Calculated properties

At the PBE level, the point defect Sb_Ge (site 1 of 2) in HfSnGe2O8 (#82) (sublattice concentration 1/8) (remark: doubtful: the moment doesn't fit the electron count, so bands are partly filled on this k-mesh) shows a M_tot per cell of 0.778 Bohr magnetons and a largest on-site spin moment of 0.111 Bohr magnetons.
At the mBJ level, the point defect Ge_P (site 1 of 2) in LaYP2O8 (#119) (dopant: Ge, 25%) shows a M_tot per cell of 1 Bohr magnetons and a largest on-site spin moment of 0.167 Bohr magnetons.
According to PBE+D3(BJ), the point defect P_Se in SbSeI (#62) (sublattice concentration 1/8) (remark: doubtful) has a M_tot per cell of 0.284 Bohr magnetons and a largest on-site spin moment of 0.033 Bohr magnetons.
According to rev-vdW-DF2, the point defect P_O in AlOCl (#59) (sublattice concentration 1/8) has a M_tot per cell of 0.999 Bohr magnetons and a largest on-site spin moment of 0.291 Bohr magnetons.
According to PBEsol, the point defect H_i⁰ in ordered Ge0.9Si0.1 (#8) (calculated in a cell of 30 atoms) (remark: doubtful) has a M_tot per cell of 0.333 Bohr magnetons and a largest on-site spin moment of 0.030 Bohr magnetons.
According to PBE+D3(BJ), the point defect In_Cd (site 2 of 2) in magnesium cadmium sulfide (MgCd2S3) (#186) (sublattice concentration 1/12) (remark: doubtful: the moment doesn't fit the electron count, so bands are partly filled on this k-mesh) has a M_tot per cell of 0.778 Bohr magnetons and a largest on-site spin moment of 0.191 Bohr magnetons.
According to PBEsol, P substituting for O in rutile SnO2 (P42/mnm) (under +2% of biaxial strain in the (001) plane, 1 in 16) has a M_tot per cell of 0.983 Bohr magnetons and a largest on-site spin moment of 0.330 Bohr magnetons.
At the PBEsol level, the point defect V_Al⁰ (site 3 of 7) in Al7AsSb6 (#160) (calculated in a cell of 42 atoms) (remark: doubtful: it relaxed to a cell whose proportions differ from the given one's by over 8%) shows a M_tot per cell of 1 Bohr magnetons and a largest on-site spin moment of 0.091 Bohr magnetons.
According to PW91, the point defect P_O (site 2 of 3) in TiSi3O8 (#71) (sublattice concentration 1/24) has a M_tot per cell of 1 Bohr magnetons and a largest on-site spin moment of 0.685 Bohr magnetons.
At the r²SCAN level, a neutral Ga vacancy in InAl2GaO6 (R3) (40-atom cell) shows a M_tot per cell of 3 Bohr magnetons and a largest on-site spin moment of 0.582 Bohr magnetons.
At the revPBE+D3(BJ) level, the point defect Se_I (3-fold site) in orthorhombic BaI2 (#62) (dopant: Se, 6.25%) shows a M_tot per cell of 1 Bohr magnetons and a largest on-site spin moment of 0.785 Bohr magnetons.
According to WC, the point defect C_N in aluminum nitride (AlN) (#225) (dopant: C, 12.5%) (remark: doubtful) has a M_tot per cell of 0.157 Bohr magnetons and a largest on-site spin moment of 0.058 Bohr magnetons.
At the LDA level, a neutral Ga-on-Se antisite in a sheet of Ga2SeS (32-atom cell) (remark: doubtful) shows a M_tot per cell of 0.498 Bohr magnetons and a largest on-site spin moment of 0.081 Bohr magnetons.
At the TPSS level, the point defect V_Se⁰ in manganese selenide (MnSe) (#166) (calculated in a cell of 28 atoms) shows a M_tot per cell of 0.000 Bohr magnetons and a largest on-site spin moment of 4.234 Bohr magnetons.
At the HSE03 level, the point defect Eu_Ba in barium yttrium copper oxide (Ba2YCu3O8) (#123) (sublattice concentration 1/4) shows a M_tot per cell of 3.373 Bohr magnetons and a largest on-site spin moment of 5.959 Bohr magnetons.
According to LDA, the point defect Ag_Zn in ordered Mg0.5Zn0.5O (#156) (doped at 1 in 9, biaxially strained by +3% in the (0001) plane) has a M_tot per cell of 1 Bohr magnetons and a largest on-site spin moment of 0.360 Bohr magnetons.